As₆In₇P in R3m / SevenNet-0+D3(BJ) (machine-learned potential) / incompressibility 52 GPa
SSe₃Sn₅Te in R3m / PET-OMAD-S (machine-learned potential) / incompressibility 53 GPa
AuCsO₈Se₂ in P1̄ / MACE-MPA-0+D3(BJ) (machine-learned potential) / incompressibility 18 GPa
AlAs₂In₂Sb in Imm2 / GGA-PBEsol / incompressibility 55 GPa
AlGa₂Zr in P4/mmm / HSE / incompressibility 103 GPa
AgBaCuSr in F4̄3m / HISS / incompressibility 24 GPa
FH₂K₂Na in Cm / GGA-PBEsol / incompressibility 21 GPa
CdIn₂O₆Pb in R3̄ / PET-MAD-S 1.6 (machine-learned potential) / incompressibility 127 GPa
Cu₂Ga₂LuZr in P6̄m2 / PET-MAD-S 1.6 (machine-learned potential) / incompressibility 99 GPa
BiH₄MoSr₄ in Cmmm / MACE-MPA-0 (machine-learned potential) / incompressibility 26 GPa
BF₅LiNa in C2/c / PET-MAD-S 1.6 (machine-learned potential) / incompressibility 34 GPa
CN₃Ti₄ in I4/mmm / PET-OMat-S (machine-learned potential) / incompressibility 262 GPa
Mn5Ru in Cmmm / SevenNet-0 (machine-learned potential) (remark: doubtful: it relaxed to a cell whose proportions differ from the given one's by over 8%) / incompressibility 291 GPa
ordered Zr₃Ga₀.₅Al₀.₅ in P6̄m2 / GGA-PBEsol / incompressibility 107 GPa
InGa3Al3P7 in R3m / PET-OMAD-S (machine-learned potential) / incompressibility 78 GPa
SrAgIn2Sn in I4mm / SevenNet-0 (machine-learned potential) / incompressibility 38 GPa